monoclinic HfZrO4 in #7, oxygen–zirconium divacancy (V_O–V_Zr), polar orthorhombic phase, Hf and Zr in alternate (001) planes, charge -2, on the O site with 2 Zr at 2.04 to 2.16 Å and 1 Hf at 2.13 Å, atom: Zr with 6 O at 2.00 to 2.26 Å, 2.4 Å from the defect | r2SCAN meta-GGA | net Bader charge on Zr in the ground state: 2.62 e | Δq_Bader(Zr) relative to the pristine bulk: -0.05 e
baddeleyite (ZrO2), Zr self-interstitial, in the q = 0 charge state | r2SCAN meta-GGA | net atomic charge from Bader analysis for one Zr atom 2.6 Å from the center of the defect: 2.29 e | net atomic charge from Bader analysis for one Zr atom 2.8 Å from the center of the defect: 2.32 e | Zr Bader charge averaged over 2 atoms located 2.9 Å from the center of the defect: 2.51 e | net atomic charge from Bader analysis for one Zr atom 3.0 Å from the center of the defect: 2.53 e | net atomic charge from Bader analysis for one O atom 3.2 Å from the center of the defect: -1.37 e | Zr Bader charge averaged over 2 atoms located 3.3 Å from the center of the defect: 2.62 e